First-principles data

1. amorphous InGaZnO4 of low density (4.75 g/cm³), In atom (neighbours O at 2.10, 2.11, 2.15, 2.17 and 2.29 Å; nearest metal Zn at 3.02 Å; 2.97 Å from the defect) at interstitial H (charge +1; as a hydroxyl; nearest metals Ga at 2.5 Å, In at 2.8 Å, In at 2.9 Å, In at 3.0 Å and In at 3.0 Å): LAK ΔSCF on r2SCAN geometries (remark: not checked against measurements; a learned potential made the glass; includes a lasting rearrangement of the glass; without the cell's charged background, about 0.2 eV higher per unit of positive charge) ΔBE(In 3d) relative to the In mean in the defect-free film 0.53 eV
2. α-quartz SiO2, C(Si)-Ge(Si) pair, charge +1, spin 1/2, about C1 symmetry, nucleus: Si with 4 O at 1.61 to 1.62 Å, 3.49 Å from the atom with the most spin: PBEsol on HSE06 geometries (remark: the isotropic part lacks core polarization) isotropic HFCC of ²⁹Si 3.17 MHz, anisotropic ²⁹Si hyperfine constant b (A∥ = a + 2b) -0.58 MHz